Simulation summary

[r2SCAN] orthorhombic F6Hg2Pb (Cmce): E_compound − E_competing phases = 35 meV per atom
[r2SCAN] MoFe3Al6Si2 (R-3m): largest site-resolved magnetic moment = 1.64 Bohr magnetons, magnetic polarization J = 0.00 T, absolute value of the spin polarization at E_F = 0.00 %, energy of the lowest non-ferromagnetic order relative to the ferromagnetic state = -87 meV per magnetic atom